Computed values

According to GGA-PBEsol, Rb2CsNbS4 (I-42m, No. 121) has a mean electron mass of 1.03 m_e.
At the PBEsol+D3 level, Ag3SO4F (P-43m, No. 215) shows a mean electron mass of 0.42 m_e.
According to r²SCAN, KY2F7 (Cmmm) has a mean electron mass of 0.61 m_e.
According to GGA-PBEsol, MgScNS (P4/mmm) has a mean electron mass of 0.34 m_e.